Computed values

Calculations on the reaction of the SiO₂ model cluster Si(OSiH₃)(OH)F-OSiH₃ with two molecules of HF in water that breaks the Si–O bond (1 M pre-complexed etchant, +3 explicit H2O, associative route) with ωB97M-V/SMD//B3LYP-D4 (remark: this method missed its lab check) yield a relative free energy of the product complex (PC) at 25 °C, with the sum of the isolated reactants set to zero of 11.2 kJ mol⁻¹.
With LC-ωPBE-D3(BJ)/SMD//B3LYP-D4, we obtain for the aqueous cleavage of the Si-O bond of SiF3-OTi(OH)3 (a cluster model of a silicate of Ti) by acid hydrolysis with H3O⁺ (3 further explicit waters, etchant at 1 mol/L, associative path) (remark: this method missed its lab check; includes the metal's uptake of water; the metal may hold too few waters; forms with a further bridge, which can be much lower, were left out) a relative free energy of the product complex (PC) at 25 °C, with the sum of the isolated reactants set to zero of 3.9 kJ mol⁻¹.
Calculations on the combined attack of HF and H₃O⁺ on a Zr(OH)F₂-OZr(OH)₃ cluster representing ZrO₂ with Zr–O bond rupture in aqueous medium (extra explicit H2O: 3, etchant: 1 mol/L, preassociated, pathway: metal binds incoming ligand first) with ωB97M-V/SMD//B3LYP-D4 (remark: this method missed its lab check; includes the metal's uptake of water; the metal may hold too few waters; forms with a further bridge, which can be much lower, were left out) yield a relative free energy of the product complex (PC) at 25 °C, with the sum of the isolated reactants set to zero of -167.8 kJ mol⁻¹.
With ωB97M-V/SMD//B3LYP-D4, we obtain for the In–O bond-breaking step in the wet etching of In₂O₃ (modeled by the In(OH)₂(H₂O)-OIn(OH)₂(H₂O) cluster) by CH3COOH(aq) (3 additional explicit water molecules, 1 M etchant, pathway in which the metal first binds the incoming group) (remark: this method missed its lab check; includes the metal's uptake of water; the metal may hold too few waters; forms with a further bridge, which can be much lower, were left out) a relative free energy of the product complex (PC) at 25 °C, with the sum of the isolated reactants set to zero of -63.8 kJ mol⁻¹.
With LC-ωPBE-D3(BJ)/SMD//B3LYP-D4, we obtain for the breaking by water, helped by H₃PO₄, of the Si-Si bond of an edge Si(OH)₂-Si on a ten-atom silicon cage capped with H (a (100)-face cluster model of silicon), in aqueous solution (explicit solvation by 3 further H2O, 1 mol dm⁻³ etchant, by an associative mechanism) (remark: this method missed its lab check) a relative free energy of the product complex (PC) at 25 °C, with the sum of the isolated reactants set to zero of -52.6 kJ mol⁻¹.
Calculations on the aqueous cleavage of the Al-O bond of Al(OH)2(H2O)-OSi(OH)3 (a cluster model of a silicate of Al) by acetic acid (3 further explicit waters, etchant at 1 mol/L, a path on which the metal first binds the new group) with ωB97M-V/C-PCM//B3LYP-D4 (remark: this method missed its lab check; includes the metal's uptake of water; the metal may hold too few waters; forms with a further bridge, which can be much lower, were left out) yield a relative free energy of the product complex (PC) at 25 °C, with the sum of the isolated reactants set to zero of -11.1 kJ mol⁻¹.
Calculations on the aqueous cleavage of the Si-O bond of Si(CH(CH3)2)(OH)2-OSiH3 (a cluster model of a low-k film or a silane's monolayer) by water (helped by H3PO4) (explicit solvation by 3 further H2O, 1 mol dm⁻³ etchant, by an associative mechanism) with ωB97M-V/SMD//B3LYP-D4 (remark: this method missed its lab check) yield a relative free energy of the product complex (PC) at 25 °C, with the sum of the isolated reactants set to zero of 38.2 kJ mol⁻¹.
With LC-ωPBE-D3(BJ)/SMD//B3LYP-D4, we obtain for the Si(OH)₃-N(SiH₃)₂ + 2 HF reaction in water (Si–N cleavage, silicon nitride cluster model) (1 M pre-complexed etchant, +3 explicit H2O, associative route) (remark: this method missed its lab check) a relative free energy of the product complex (PC) at 25 °C, with the sum of the isolated reactants set to zero of -15.2 kJ mol⁻¹.